First-principles data

With DFT-r2SCAN, we obtain for CsKMgPb (Ama2) an energy of formation of -0.23 eV/atom. With DFT-HSE06, we obtain for V<sub>5</sub>AlC<sub>2</sub> (Immm) an energy of formation of -0.53 eV/atom. With DFT-PBEsol, we obtain for Fe<sub>3</sub>Co<sub>4</sub>Ge<sub>2</sub> (P-3m1) an energy of formation of -0.17 eV/atom. With DFT (LDA), we obtain for Tl2SeCl4Br2 (I4/mmm) an energy of formation of -0.92 eV/atom.